Computed values

I12PtTb7 (space group #148) by r²SCAN+rVV10 → mean Bader basin volume V_Bader of Tb 18.7 Å³, mean Bader basin volume V_Bader of Pt 38.3 Å³, mean Bader basin volume V_Bader of I 46.5 Å³
Cu3Si (tricopper silicide) (space group #63) by r²SCAN → plasma energy ħω_p 6.56 eV, square root of the mean-square Fermi velocity 8.60 ×10⁵ m/s, ρ_0 × λ 10.2 ×10⁻¹⁶ Ω m², lowest Drude plasma frequency 5.92 eV, ħω_p (max) 7.41 eV, figure of merit ρλ along the optimal transport axis 8.24 ×10⁻¹⁶ Ω m²
VSe2Br2 (space group P-1) by r²SCAN+rVV10 → smallest selenium–selenium separation d_min 2.25 Å, nearest-neighbour V–Se distance 2.57 Å, nearest-neighbour V–Br distance 2.61 Å
Cs2H6InK (space group #225) by r²SCAN shifted to the HSE06 gap → RI (long-wavelength limit) 1.83, clamped-ion dielectric permittivity ε(∞) 3.37, refractive index at a wavelength of 589 nm 1.89, Abbe number (ν_d) 20, E_onset (direct absorption, α = 1/μm) 4.25 eV, calculated absorption onset relative to the band gap 1.25 eV
Al2MgPd2Zr (space group #164) by r²SCAN (remark: metallic, and in good metals electrons carry most of the heat) → B/G 2.48, longitudinal sound velocity v_L 5.41 km/s, transverse acoustic velocity 2.77 km/s, average sound velocity 3.10 km/s, θ_Debye 360 K, lower limit of lattice thermal conductivity 0.93 W/mK
AuNb6Pd5 (space group #71) by r²SCAN → ε′(633 nm) -16, Im(ε) at 633 nm 21
Ag2Mg2Zn15 (space group #166) by r²SCAN → V/N 15.5 Å^3/atom
ClFH2Rb4 (space group #10) by r²SCAN+rVV10 → electron effective mass m* 0.53 m₀
B2CoFeY (space group #119), 57Fe Mössbauer resonance by r²SCAN → δ(Fe) relative to α-Fe -0.20 mm/s, Fe quadrupole splitting 0.85 mm/s, electric field gradient V_zz at Fe 5.12 ×10²¹ V/m², EFG asymmetry parameter η at the Fe site 0.00
Ir3Si2Y3 (space group #62) by r²SCAN → V/N 19.2 Å^3/atom
Ca3GaN3 (space group #160) by r²SCAN → E_form -0.87 eV atom⁻¹
Li2(SH)(SeH) (space group Pmc21) by r²SCAN shifted to the HSE06 gap → index of refraction for a-polarized light (589 nm) 1.81, index of refraction for b-polarized light (589 nm) 1.83, refractive index for 589 nm light polarised parallel to the c-axis 1.88
Ni2PdTe2 (space group #15) by r²SCAN → electric field gradient V_zz at Ni -1.97 ×10²¹ V/m², EFG asymmetry parameter η at the Ni site 0.58, size of the Ni NMR quadrupolar coupling C_Q 7.71 MHz, highest NQR transition frequency for Ni 4.07 MHz, electric field gradient V_zz at Pd -6.26 ×10²¹ V/m², EFG asymmetry parameter η at the Pd site 0.72
C11H15AgCl2N2O6S (space group #4) by r²SCAN+rVV10 → Ag 4d orbital occupancy per atom 9.9, Ag 4d-band center vs. VBM (occupied states) -1.93 eV, C 2p orbital occupancy per atom 2.7, C 2p-band center vs. VBM (occupied states) -5.56 eV, O 2p orbital occupancy per atom 4.9, O 2p-band center vs. VBM (occupied states) -4.43 eV
Al2IrNb (space group #123) by r²SCAN → Nb 4d orbital occupancy per atom 4.4, centroid of the occupied Nb 4d PDOS (E_F = 0) -2.28 eV, Ir 5d orbital occupancy per atom 8.2, centroid of the occupied Ir 5d PDOS (E_F = 0) -3.84 eV, Al 3p orbital occupancy per atom 2.1, centroid of the occupied Al 3p PDOS (E_F = 0) -4.36 eV
I6K2O18Zr (space group #148) by r²SCAN → electric field gradient V_zz at K 1.43 ×10²¹ V/m², EFG asymmetry parameter η at the K site 0.00, size of the K NMR quadrupolar coupling C_Q 2.09 MHz, highest NQR transition frequency for K 1.05 MHz, electric field gradient V_zz at Zr -0.92 ×10²¹ V/m², EFG asymmetry parameter η at the Zr site 0.00
BaIn4Pt4 (space group #137) by r²SCAN → energy width ΔE of the hyperbolic window 0.00 eV, average interband ε₂ between 800 and 2500 nm 47
Ti2Ta3Al3 (space group Pmmm) by r²SCAN → mean Bader basin volume V_Bader of Ti 11.3 Å³, mean Bader basin volume V_Bader of Ta 21.0 Å³, mean Bader basin volume V_Bader of Al 16.0 Å³
Ag2Al2Ga (space group #166) by r²SCAN → nearest-neighbour Ag–Al distance 2.72 Å, nearest-neighbour Ga–Al distance 2.75 Å
AuBr6Cu2Tl2 (space group #2) by r²SCAN+rVV10 → electron DOS mass m_de 5.6 m₀, effective DOS N_c (T = 300 K) 3.3e+20 cm⁻³, energy difference from the first conduction band to the next with the same spin 1.46 eV, hole mass 3.9 m₀, hole density-of-states effective mass 4.2 m₀, effective density of states in the valence band at 300 K 2.2e+20 cm⁻³
GdGeTi (space group #139) by r²SCAN → E_form -0.80 eV atom⁻¹
F3Fr2Tl (space group #63) by r²SCAN → V/N 26.8 Å^3/atom
LaPd2Si (space group #63) by r²SCAN → mean Bader basin volume V_Bader of La 21.6 Å³, mean Bader basin volume V_Bader of Pd 20.9 Å³, mean Bader basin volume V_Bader of Si 14.6 Å³
NaPbInF6 (space group P42nm) by r²SCAN → calculated VBM–CBM gap 5.08 eV